Simulation summary

We ran perturbation theory (r2SCAN) on silver gallium oxide (AgGaO$_{2}$) (Pna2$_{1}$) and found that its AMSET input high-frequency relative permittivity is 4.8.
When kesterite-type copper zinc germanium sulfide is calculated with perturbation theory (r2SCAN), the AMSET input high-frequency relative permittivity is 8.2.